First-principles data

1. CsAlS2 (C2/c): DFT (LDA) mean electron effective mass 0.31 m_e
2. alpha-cadmium diphosphide, P = 1 GPa: hybrid DFT (HSE06) mean electron effective mass 0.48 m_e
3. cadmium zirconate (R-3c): DFT (r2SCAN) mean electron effective mass 0.40 m_e
4. Li5RuO4 (C2/m): TM mean electron effective mass 1.82 m_e
5. ordered AlP0.75As0.25 (R3m): TASK mean electron effective mass 0.32 m_e
6. C4H12F4O2Te2Pb2 (P-1), P = 4.5 GPa: rVV10 mean electron effective mass 0.78 m_e
7. Cd2Al2O5 (R3m): DFT (r2SCAN) mean electron effective mass 0.26 m_e
8. HgMg4Se2Te3 (R3m), uniaxially strained by -1.6% along [11-20]: DFT (r2SCAN) mean electron effective mass 0.15 m_e
9. LiNb3O8 (P21/c): DFT-PBEsol (remark: doubtful: two programs disagree under PBEsol) mean electron effective mass 2.16 m_e
10. Ti3Pt2NiSi3 (P3m1), uniaxially strained by +1% along [11-20]: DFT-PBEsol (remark: doubtful) mean electron effective mass 1.93 m_e
11. C14H24Ge2 (C2/m): mTASK (remark: doubtful) mean electron effective mass 3.91 m_e
12. In2Si4O11 (P-1): HSE06+D3 mean electron effective mass 0.60 m_e
13. Cd4In2AsPN8 (Pm), on the lattice of Zn4In2AsPN8: DFT (r2SCAN) mean electron effective mass 0.22 m_e
14. Cs4Mg2Cd2Sb3P (Fmm2), P = 1.5 GPa: DFT (r2SCAN) mean electron effective mass 0.24 m_e
15. C2H6Zn (P21/c): HSE06+D3(BJ) mean electron effective mass 1.05 m_e
16. C2N2Te (Cmce): HSE06+D3 mean electron effective mass 1.14 m_e
17. manganese pyrovanadate (C2/c): hybrid DFT (HSE06) (remark: doubtful) mean electron effective mass 2.38 m_e
18. NiAs-type barium oxide (P63/mmc), P = 8 GPa: DFT-PBEsol mean electron effective mass 0.47 m_e; vs measured: BaO (phase not stated) at ambient pressure: electron mass = 0.59 m_e (600 K, Hall mobility)
19. RbNa2Cu3P2 (R-3m): PBEsol+D3(BJ) (remark: doubtful: the gap is so narrow that the bands may be inverted) mean electron effective mass 0.09 m_e
20. C5RuSe5 (C2/c): DFT (LDA) mean electron effective mass 3.31 m_e
21. C2H6O6 (P21/c): vdW-DF-C09 mean electron effective mass 3.66 m_e
22. C14H10Ga2Cl4O4 (P-1): r2SCAN+D3(BJ) (remark: doubtful) mean electron effective mass 5.97 m_e
23. MgPb2ZnS4 (I-4), at 3 GPa: DFT-PBEsol mean electron effective mass 0.41 m_e
24. CSe2 (P42/mnm), at 2 GPa: r2SCAN+D3(BJ) mean electron effective mass 0.71 m_e